crystal, symmetry, system, functional, remark, workfunction [eV]
Mn3Ge, "Pm-3m, no. 221", "(3 1 1) surface plane, 5.4 Å film", r2SCAN, doubtful, 3.83
HfCuSiAs, "P4/nmm, no. 129", "(1 0 0) surface plane, 7.2 Å film", r2SCAN, -, 4.65